Computed values

Formula & Symmetry & System & Theory & Result \\
\hline
dolomite (C$_2$CaMgO$_6$) & - & - & r2SCAN meta-GGA & 298 K rms displacement ⟨u_c²⟩^(1/2) of calcium atoms 0.085 angstrom; 298 K rms displacement ⟨u_⊥c²⟩^(1/2) of calcium atoms 0.091 angstrom; 298 K rms displacement ⟨u_c²⟩^(1/2) of magnesium atoms 0.086 angstrom; 298 K rms displacement ⟨u_⊥c²⟩^(1/2) of magnesium atoms 0.078 angstrom; 298 K rms displacement ⟨u_c²⟩^(1/2) of carbon atoms 0.084 angstrom; 298 K rms displacement ⟨u_⊥c²⟩^(1/2) of carbon atoms 0.076 angstrom \\
CrN$_2$Zn & #33 & - & r2SCAN meta-GGA & per-axis rms displacement of Zn atoms from equilibrium at 0 K 0.042 angstrom; per-axis rms displacement of Cr atoms from equilibrium at 0 K 0.038 angstrom; per-axis rms displacement of N atoms from equilibrium at 0 K 0.053 angstrom \\
N$_6$Zn & #5 & - & r2SCAN meta-GGA & average Zn vibrational frequency ω$_{av}$ 171 cm⁻¹; average N vibrational frequency ω$_{av}$ 650 cm⁻¹ \\
RbMgP & P4/nmm & at 600 K & r²SCAN+rVV10 & lattice contribution to the thermal conductivity parallel to a 2.5 W m⁻¹ K⁻¹; κ$_{ph}$ ∥ b 2.5 W m⁻¹ K⁻¹; κ$_{lat}$ (c axis) 0.81 W m⁻¹ K⁻¹ \\